DFT results

DFT (r2SCAN) predicts that N on C's site next to O on C's site in 4H-SiC (space group P63mc) (4H polytype, charge -1, C1 symmetry, local vibrational mode: the highest of 2, an asymmetric Si-O-Si stretch) has a harm. freq. of 1026 1/cm, a harmonic vibrational frequency with ¹⁸O substituted for ¹⁶O at the defect O atom of 995 1/cm and a ν̃_harm (¹²C → ¹³C at one nearby C) of 1019 1/cm.

rev-vdW-DF2 gives a bilayer of BiTeBr (Br-Bi-Te from the bottom) on BiTeBr (Te-Bi-Br from the bottom) in AbC AbC stacking (registry given bottom first, anions in caps) (remark: not checked against measurements) a rigid-layer shear mode frequency of 12.3 1/cm and a rigid-layer LBM frequency of 21.3 1/cm.

hybrid DFT (HSE06) gives a Ge dangling bond backed by two Si and one Ge near the interface of SiO2 on relaxed Si0.5Ge0.5(001) (0.5 Å into the Si0.5Ge0.5 from interface 2, total charge +1, reaction: Ge-H + H in a bond of the channel → bare Ge + H2) (remark: one path at one site in one model; this method missed its lab check) an ETS relative to isolated DB⁰ + H2(g) + h⁺ at the Si0.5Ge0.5 VBM of 1.13 eV and an energy of the final state with respect to the bare neutral dangling bond, a free H2 molecule and a hole at the Si0.5Ge0.5 valence band maximum of 0.43 eV.

harmonic transition-state theory on RPBE//rev-vdW-DF2 predicts that the reaction Al(N(CH3)2)2(Cp)* → Al(N(CH3)2)(Cp)* + N(CH3)2* on Al-terminated D023-ZrAl3(110) has a lg(k_fwd/s⁻¹) at 200 °C of 9.8, a lg(k_fwd/s⁻¹) at 300 °C of 10.5, a lg(k_fwd/s⁻¹) at 400 °C of 10.9, a lg(k_rev/s⁻¹) at 300 °C, site-normalised, unit coverages of 1.6 and a log10 of the fraction of gas-phase collisions with the surface that lead to reaction at 300 °C of -1.6.